Simulation summary

1. Li2C5O5·2H2O in C2/c: r2SCAN+rVV10 C46 2.0 GPa